Within binary-encounter-Bethe (BEB) theory on G0W0 levels//ωB97X-D3(BJ), gaseous Co(CO)(NO)(thf) (name: carbonyl(nitrosyl)(tetrahydrofuran)cobalt) (remark: not checked against measurements; spin-contaminated) is found to have a total electron-impact ionization cross section at 50 eV of 20.7 Å², a total electron-impact ionization cross section at 70 eV of 22.7 Å², a total electron-impact ionization cross section at 100 eV of 23.1 Å², a total electron-impact ionization cross section at 200 eV of 19.7 Å², a total electron-impact ionization cross section at 500 eV of 12.4 Å² and a total electron-impact ionization cross section at 1000 eV of 7.79 Å². Within binary-encounter-Bethe (BEB) theory on G0W0 levels//ωB97X-D3(BJ), gaseous Mo(OEt) (name: ethoxomolybdenum) (remark: not checked against measurements) is found to have a total electron-impact ionization cross section at 50 eV of 14.3 Å², a total electron-impact ionization cross section at 70 eV of 14.9 Å², a total electron-impact ionization cross section at 100 eV of 14.4 Å², a total electron-impact ionization cross section at 200 eV of 11.4 Å², a total electron-impact ionization cross section at 500 eV of 6.72 Å² and a total electron-impact ionization cross section at 1000 eV of 4.08 Å². gaseous PbCl (name: lead monochloride) was studied in binary-encounter-Bethe (BEB) theory on G0W0 levels//ωB97X-D3(BJ) (remark: not checked against measurements; too low, as an outer core shell is left out), where its total electron-impact ionization cross section at 50 eV equals 8.80 Å², its total electron-impact ionization cross section at 70 eV equals 8.57 Å², its total electron-impact ionization cross section at 100 eV equals 7.77 Å², its total electron-impact ionization cross section at 200 eV equals 5.59 Å², its total electron-impact ionization cross section at 500 eV equals 3.04 Å² and its total electron-impact ionization cross section at 1000 eV equals 1.79 Å². gaseous W(OMe)3 (name: trimethoxotungsten) was studied in binary-encounter-Bethe (BEB) theory on G0W0 levels//ωB97X-D3(BJ) (remark: not checked against measurements), where its total electron-impact ionization cross section at 50 eV equals 20.7 Å², its total electron-impact ionization cross section at 70 eV equals 21.8 Å², its total electron-impact ionization cross section at 100 eV equals 21.3 Å², its total electron-impact ionization cross section at 200 eV equals 17.1 Å², its total electron-impact ionization cross section at 500 eV equals 10.2 Å² and its total electron-impact ionization cross section at 1000 eV equals 6.20 Å².